Σ11 (332)[1-10] symmetric tilt grain boundary in rock-salt HfN
functional: DFT-r2SCAN
remark: may depend on the cell's size
radius of the largest interstitial hole, to the nearest nucleus: 2.31 Å

the reaction RhCp(CO)2(g) + 25/4 O2(g) → Rh(s) + 5 CO2(g) + 2 CO(g) + 5/2 H2O(g)
functional: ωB97M-V with measured sublimation enthalpies
remark: this method missed its lab check
reaction enthalpy at 298 K: -27.14 eV

acetic acid molecule adsorbed on the bare (100) surface of NiO, coverage 0.73 per nm², reacted: split into C2H3O2 (on Ni) and H (on O), 1 O-H bond opened
functional: rev-vdW-DF2//r2SCAN+rVV10
remark: not checked against measurements; no Hubbard U; other products may be lower
reactive adsorption energy from the gas (negative if exothermic): -1.14 eV

non-crystalline SiO2 with 4.1 F atoms per square nanometre, etch step (*O)SiF3 + Cl(g) → *O• + SiClF3(g) (Cl• breaking the last Si-O back bond, from the Si side; once the site has reacted with 2 HF), one Si at the site coordinated before the step to F at 1.56, 1.57 and 1.57 Å and O at 1.60 Å, 1.45 nm² simulation cell
functional: r2SCAN+rVV10
remark: not checked against measurements; one patch of a glass that a learned potential made; one site of one small amorphous model; the surface is metastable, as it has a lower form; without the halogen atom's spin-orbit coupling
adsorption energy before reaction (negative if bound): -0.29 eV
reaction energy (from the separated reactants to the separated products): 1.46 eV
reaction energy (from the separated reactants to the adsorbed products, before desorption): 0.91 eV

an O vacancy near the interface of amorphous SiO2 on monolayer MoS2, 8.0 Å into the amorphous SiO2 from interface 1, total charge 0, reaction: Si-Si + H2O → Si-OH + H-Si
functional: HISS
remark: one path at one site in one model; may include a change elsewhere in the stack; not checked against measurements
energy of the initial state relative to the neutral site alone and H2O in the gas: 0.30 eV
energy of the transition state relative to the neutral site alone and H2O in the gas: 1.30 eV
energy of the final state relative to the neutral site alone and H2O in the gas: -2.02 eV

Ru(0001), with a quarter layer of O in hcp hollows (2×2), band of the bend of CH bonded to two C and Pt (the 2nd highest in wavenumber of 5 such; one mode per cell) at the reacting site after the step Pt(MeCp)Me3 → C9H15Pt* + H* (Pt(MeCp)Me3 dissociates at a C-H bond of the ring's methyl), 1.0 nm² cell
functional: r2SCAN+rVV10
remark: such values missed their lab check in r2SCAN+rVV10; the product may have lower forms
harmonic wavenumber: 1249 cm-1
harmonic wavenumber with D in place of H: 989 cm-1

Al(CH3)2Cl + SiF4 → Al(CH3)ClF + SiF3CH3 (gas-phase ligand exchange)
functional: ωB97M-V//ωB97X-D3(BJ)
remark: not checked against measurements
activation enthalpy at 298 K (from separated reactants, singlet path): 35.8 kJ/mol

cubic BN (F-43m, no. 216), C-for-B substitution, net magnetization 0 μB (q = +1), 1 μB (q = 0)
functional: DFT-r2SCAN
remark: one charge is never the lowest (negative U); such values missed their lab check
relaxation energy (charge +1, from the geometry of charge 0): 1.92 eV
Huang Rhys factor (charge +1, from the geometry of charge 0): 18
effective phonon energy (charge +1, along the +1/0 configuration coordinate): 104 meV
effective phonon energy (charge 0, along the +1/0 configuration coordinate): 80 meV
emission width at 0 K (hole capture at charge 0): 0.76 eV

ordered Hf0.5Zr0.5O2 (Pc, no. 7), Fe-for-Hf substitution, total magnetic moment 4 μB for q = +2 and 5 μB for q = +1, metastable configuration at q = +2
functional: DFT-r2SCAN
remark: the same atoms are lower as another defect; may be a broken-symmetry spin state; the spin is unsure; a lower electronic state was found; the host also self-traps holes; such energies were too low in their lab check
vertical photoionization energy (hole release from charge +2): 1.68 eV

pristine hexagonal La2O3(0001), intact adsorbed iPrOH, coverage 0.83 × 10¹⁴ cm⁻²
functional: r2SCAN on r2SCAN+rVV10 geometries
shift of the vacuum level by the adsorbate (relative to the adsorbate-free surface): -0.04 eV

ZrSiO4 (I41/amd), Al on Si's site next to interstitial H, charge 0, atom: O with 1 H at 0.99 Å, 1 Al at 1.80 Å and 2 Zr at 2.23 to 2.42 Å, 1.0 Å from the defect
functional: PBEsol ΔSCF on r2SCAN geometries
remark: such values missed their lab check
core-level O 1s binding-energy shift (relative to the perfect crystal): 1.61 eV

clean MgO(100), surface Mg atom (bonded to 5 O, and to Cl of the adsorbate; 0.1 Å above the adsorbate-free surface's top heavy atom; one of 4 alike) beside intact adsorbed TaCl5, coverage 0.71 × 10¹⁴ cm⁻²
functional: PBEsol ΔSCF on r2SCAN+rVV10 geometries
remark: its lab check passed, but had no case like this; a bond of the surface opens
core-level Mg 2p3/2 binding-energy shift (relative to the substrate's own line): 0.80 eV

a shorted capacitor of tetragonal (P4mm) PbZr0.5Ti0.5O3 (001) between VN(001) electrodes, 17 cation planes thick, ending in (Zr,Ti)O2, ordered alloy, rock-salt VN strained to fit the film, abrupt single-domain model
functional: r2SCAN+rVV10
remark: this method missed its lab check; sensitive to spin; carriers spilled into the film in r2SCAN+rVV10, so barriers and fields reflect a pinned band edge, not the interface; includes any change in the interface's bonding
change in the electron barrier on polarization switching (pointing away from the electrode minus toward it): 0.84 eV
effective screening length: 0.048 Å

freestanding ZrO2 membrane with (100) faces and 6 cation layers, derived from the polar oIII polymorph (Pca2_1), polar along c, 1×2 lateral cell, bare faces, 1 Ca for Zr with 1 O vacancy per 51 Å², dopants in the innermost layers
functional: LDA on r2SCAN+rVV10 geometries
remark: not checked against measurements; the doped film is only metastable; includes a rearrangement of a face
solution energy (taking up rock-salt CaO and giving off monoclinic ZrO2): 0.906 eV per Ca
magnitude of the change on doping in the vacuum-level step: 0.35 eV

amorphous oxide with a metal composition of In:Ga:Zn = 5:1:6, Ga atom (bonded to 4 O; 3.84 Å from the defect) at an O vacancy holding one H (charge -1; as H on metal; the missing O was bonded to 4 Zn; nearest metals Zn at 1.8 Å, Zn at 1.9 Å, Zn at 2.1 Å, Zn at 2.1 Å and Ga at 3.5 Å)
functional: DFT-r2SCAN
remark: not checked against measurements; a learned potential made the glass; it may ionize in a larger cell; metals trap two of the electrons, and in HSE06 such forms are almost never as stable as charge +1; without the cell's charged background, about 0.2 eV higher per unit of positive charge; with the core hole its sign may differ
initial-state Ga 1s binding-energy shift (relative to its element's mean in the defect-free film): 0.19 eV
initial-state Ga 1s binding-energy shift (relative to the same atom without the defect): -0.21 eV

HfO2 (Pca21), Sr on Hf's site next to Ta on Hf's site, charge -2, spin 1/2, about C1 symmetry, nucleus: Hf with 7 O at 2.04 to 2.24 Å, 3.44 Å from the atom with the most spin
functional: PBEsol on HSE06 geometries
remark: hardly checked against measurements for such a metal; the electron may be partly the host's own; the isotropic part lacks core polarization
isotropic ¹⁷⁷Hf hyperfine coupling a: 19.5 MHz
axial ¹⁷⁷Hf hyperfine coupling b (A∥ = a + 2b): -0.44 MHz

Ni3Si (Pm-3m), dissolved Pt, rich limits set by the pure elements or spontaneous vacancies, ignoring other compounds
functional: RPBE on r2SCAN geometries
remark: the same calculation in r2SCAN missed its lab check; this route is in doubt
equilibrium activation energy of diffusion by Ni vacancies, from its most stable site (Ni-rich): 2.32 eV
equilibrium activation energy of diffusion by Ni vacancies, from its most stable site (Si-rich): 1.75 eV

reaction MoO2(acac)2* → MoO2(acac)* + acac* on Mo(110) precovered with 1.1 acac per nm², 1.75 nm² cell, acac: acetylacetonate
functional: optB88-vdW//rev-vdW-DF2
remark: the same calculation in rev-vdW-DF2 missed its lab check on clean surfaces' barriers; the barrier may be far too high, as the path may not begin at the reactant's lowest pose; the search may have missed a lower arrangement of the layer
energy of the transition state relative to the gas-phase reactant: -5.70 eV

nitrogen vacancy near the a-Al2O3/a-Si3N4 interface, a-Si3N4 side, 1.8 Å from interface 2, site with 3 Si nearest neighbors
functional: DFT-HSE06
remark: one site in one model
net spin moment (charge state -1): 0.00 μB
shortest distance across the vacancy, Si-Si (charge state -1): 2.26 Å

pristine (001) facet of monoclinic-phase WO3, ordered monolayer of the phosphonic acid C6H2F5O3P (R-PO(OH)2 → RPO3H* + H*, R = pentafluorophenyl, H* on a surface anion), 3.69 molecules/nm², 2 per cell
functional: r2SCAN+rVV10 on rev-vdW-DF2 geometries
remark: this kind of calculation missed its lab check; such changes were mostly too negative; protons moved, so the layer isn't quite the equation's product
change in work function on coating (the step in the vacuum level, with no band bending): -0.58 eV

F⁻-induced Si–Si bond scission in the silicon model cluster Si(SiH3)(OH)2–SiH3 in water, with 6 extra explicit water molecules and 1 M etchant, via an associative route
functional: r2SCAN-D4/SMD//B3LYP-D4
remark: this method missed its lab check
Gibbs energy of the product complex relative to the separated reactants (25 °C): -96.5 kJ/mol

wurtzite GaN (P63mc), interstitial Mo, charge +2, spin 1, about Cs symmetry, nucleus: N with 3 Ga at 1.93 to 1.96 Å and 1 Mo at 2.08 Å, 2.08 Å from the atom with the most spin
functional: PBEsol on HSE06 geometries
isotropic ¹⁴N hyperfine coupling a: 0.22 MHz
axial ¹⁴N hyperfine coupling b (A∥ = a + 2b): -1.89 MHz
quadrupole coupling eQVzz/h of ¹⁴N: -1.34 MHz
net spin on the atom (in its Voronoi cell): 0.163 electrons

low-k organosilicate glass (SiCOH) with a 1:3 CH3:Si ratio (Si30C10O55H30 supercell), reaction Si-O + H2S → Si-SH + H-O of one molecule with one Si-O bond, single site chosen for low product energy, bond length: 1.63 Å, attacked Si coordination: 3 O + 1 C, leaving O coordination: 2 Si, bond angle at that O: 151°
functional: PBE0-D3(BJ) on r2SCAN+rVV10 geometries
remark: barely checked against measurements; the glass is a bond-switching model; probably about 0.2 eV too low, to judge by coupled cluster on molecules
transition-state energy (relative to the free gas and the empty glass): 1.64 eV
activation barrier (from the molecule's lowest state beside the bond): 1.61 eV

the gas-phase oxidative addition Ru(CH2CHCHCH2)(CO)2 + GeH4 → RuH(CH2CHCHCH2)(GeH3)(CO)2
functional: PBE0-D3(BJ)//ωB97X-D3(BJ)
remark: the same calculation in ωB97M-V missed its lab check on transition metals' reaction enthalpies; a species has a lower, rearranged form
reaction enthalpy at 298 K: -109.3 kJ/mol